First-principles data

r2SCAN meta-GGA predicts that ZnRh4Sr2Sb3 (P-4m2) has a quadrupole coupling size (Zn) of 6.38 MHz and a highest NQR line (Zn) of 1.91 MHz.

r2SCAN+SOC predicts that Y4MgS7 (Cm) has a valence spin splitting of 0.00 meV and a conduction spin splitting of 0.00 meV.

HSE06 hybrid DFT predicts that ordered Sr1.5Ca0.5Bi (Ibam) has a calculated band gap of 0.24 eV.

r2SCAN+U gives NpInTlCl6 (P42nm) a nearest neighbours (Np–Cl) of 2.61 Å, a nearest neighbours (In–Cl) of 3.11 Å and a nearest neighbours (Tl–Cl) of 3.18 Å.

r2SCAN meta-GGA gives Ca3RhGa3 (C2/m) an interband ε2 (3 eV) of 6.5 and an interband ε2 (5 eV) of 5.1.

r2SCAN meta-GGA gives FrRuF6 (R-3m) a mean Bader charge (Fr) of 0.99 e, a mean Bader charge (Ru) of 2.54 e and a mean Bader charge (F) of -0.59 e.

HSE06 hybrid DFT gives Rb5AsS4F2 (Amm2) a calculated least direct gap of 3.21 eV and a calculated band gap with spin-orbit coupling of 3.21 eV.

r2SCAN+U predicts that Fe8Sr12O27 (P-1) has an elastic constant (C11) of 221 GPa, an elastic constant (C12) of 87.5 GPa, an elastic constant (C13) of 86.3 GPa, an elastic constant (C22) of 228 GPa, an elastic constant (C23) of 84.7 GPa and an elastic constant (C33) of 228 GPa.